r2SCAN run on AlBPSb in Pm, no. 6 finished: density = 4.094 g/cm³, mean distance to the nearest neighbour = 2.178 Å, lattice constant a = 6.200 Å, lattice constant b = 3.722 Å, lattice constant c = 6.698 Å, β of the conventional cell = 90.67 °
PBEsol run on CeNiAlSn3 in Cmcm, no. 63 finished: density = 7.621 g/cm³, mean distance to the nearest neighbour = 2.680 Å, lattice constant a = 4.281 Å, lattice constant b = 17.67 Å, lattice constant c = 6.706 Å, mean distance from the Sn site to its first shell of neighbours = 3.008 Å
r2SCAN run on ScMnSnN in P-6m2, no. 187 finished: density = 5.996 g/cm³, mean distance to the nearest neighbour = 2.393 Å, lattice constant a = 3.266 Å, lattice constant c = 13.94 Å, mean distance from the Mn site to its 3 nearest neighbours = 2.226 Å
r2SCAN run on Au5Cu in P-62m, no. 189 finished: density = 17.35 g/cm³, mean distance to the nearest neighbour = 2.821 Å, lattice constant a = 4.937 Å, lattice constant c = 4.754 Å, mean distance from the Cu site to its 12 nearest neighbours = 2.861 Å
PBEsol run on AuAgGe4P4 in P2/c finished: density = 6.327 g/cm³, mean distance to the nearest neighbour = 2.367 Å, lattice constant a = 6.381 Å, lattice constant b = 3.941 Å, lattice constant c = 16.09 Å, β of the conventional cell = 111.1 °
PBEsol run on Ge4RuCo4Ni in P4/mmm, no. 123 finished: density = 9.621 g/cm³, mean distance to the nearest neighbour = 2.456 Å, lattice constant a = 2.947 Å, lattice constant c = 13.63 Å, mean distance from the Ge site to its 14 nearest neighbours = 2.671 Å
PBEsol run on Li2SrGeSe4 in I-42m, no. 121 finished: density = 4.306 g/cm³, mean distance to the nearest neighbour = 2.525 Å, lattice constant a = 6.902 Å, lattice constant c = 7.934 Å, mean distance from the Sr site to its 8 nearest neighbours = 3.246 Å
rev-vdW-DF2 run on zinc chloride in R-3m, no. 166 finished: density = 3.567 g/cm³, mean distance to the nearest neighbour = 2.472 Å, lattice constant a = 3.559 Å, lattice constant c = 17.35 Å, mean distance from the Zn site to its 6 nearest neighbours = 2.472 Å [observed: ZnCl2 (phase not stated): density 2.9 g/cm³ (298 K)]
r2SCAN run on Ni2SbPO8 in Imm2, no. 44 finished: density = 5.861 g/cm³, mean distance to the nearest neighbour = 1.784 Å, lattice constant a = 6.233 Å, lattice constant b = 6.302 Å, lattice constant c = 5.744 Å, mean distance from the P site to its 6 nearest neighbours = 1.736 Å
r2SCAN run on Ba3ScSn2O9 in P-3m1 finished: density = 6.462 g/cm³, mean distance to the nearest neighbour = 2.236 Å, lattice constant a = 5.877 Å, lattice constant c = 7.202 Å, mean distance from the Sn site to its 6 nearest neighbours = 2.066 Å
PBEsol run on Li3WO3H3 in R3, no. 146 finished: density = 4.282 g/cm³, mean distance to the nearest neighbour = 1.882 Å, lattice constant a = 5.151 Å, lattice constant c = 12.94 Å, mean distance from the W site to its 6 nearest neighbours = 1.832 Å
PBEsol run on Ru2Mn in P-3m1, no. 164 (remark: not the ground state) finished: density = 10.91 g/cm³, mean distance to the nearest neighbour = 2.494 Å, lattice constant a = 4.150 Å, lattice constant c = 2.622 Å, mean distance from the Ru site to its 8 nearest neighbours = 2.602 Å